## Ca₅Fe₆O₁₄ (space group R-3, #148)
DFT-r2SCAN results
energy gain ΔE of the lowest spin order identified, collinear or noncollinear, vs. the candidate's own order: 15.0 meV per magnetic atom
energy gain of noncollinear order at fixed geometry: 20.4 meV per magnetic atom
spin-spin angle θ_ij of the nearest noncollinear pair: 120 deg
E(lowest collinear) − E(noncollinear): 15.0 meV per magnetic atom
stabilisation energy of non-coplanar magnetic order with respect to the lowest-energy planar or collinear order: 0.0 meV per magnetic atom
ΔE = E(FM) − E(lowest order, noncollinear included): 190 meV per magnetic atom

## Cu₃MnO₄ (space group Cc, #9)
r2SCAN+U results
energy gain ΔE of the lowest spin order identified, collinear or noncollinear, vs. the candidate's own order: 0.0 meV per magnetic atom
energy gain of noncollinear order at fixed geometry: 0.0 meV per magnetic atom
E(lowest collinear) − E(noncollinear): 0.0 meV per magnetic atom
stabilisation energy of non-coplanar magnetic order with respect to the lowest-energy planar or collinear order: 0.0 meV per magnetic atom
ΔE = E(FM) − E(lowest order, noncollinear included): 44 meV per magnetic atom
magnetisation μ₀M with spins free to rotate: 0.00 T

## CaMn8O16 (space group Pc)
r2SCAN+U results
energy gain ΔE of the lowest spin order identified, collinear or noncollinear, vs. the candidate's own order: 5.7 meV per magnetic atom
energy gain of noncollinear order at fixed geometry: 0.0 meV per magnetic atom
E(lowest collinear) − E(noncollinear): 0.0 meV per magnetic atom
stabilisation energy of non-coplanar magnetic order with respect to the lowest-energy planar or collinear order: 0.0 meV per magnetic atom
ΔE = E(FM) − E(lowest order, noncollinear included): 7 meV per magnetic atom
magnetisation μ₀M with spins free to rotate: 0.00 T

## MnInGaAlO₆ (space group Pna2₁, #33)
DFT-r2SCAN results
energy gain ΔE of the lowest spin order identified, collinear or noncollinear, vs. the candidate's own order: 0.5 meV per magnetic atom
energy gain of noncollinear order at fixed geometry: 0.0 meV per magnetic atom
E(lowest collinear) − E(noncollinear): 0.0 meV per magnetic atom
stabilisation energy of non-coplanar magnetic order with respect to the lowest-energy planar or collinear order: 0.0 meV per magnetic atom
ΔE = E(FM) − E(lowest order, noncollinear included): 12 meV per magnetic atom
magnetisation μ₀M with spins free to rotate: 0.00 T